Calculated properties

| formula | symmetry | theory | a [angstrom] | c-axis length [angstrom] | mass per unit volume [g/cm³] | ⟨dNN⟩ [angstrom] | closest atom–atom distance [angstrom] |
|---|---|---|---|---|---|---|---|
| Sc2FePt | P4/mmm | r²SCAN | 3.210 | 6.283 | 8.742 | 2.735 | 2.708 |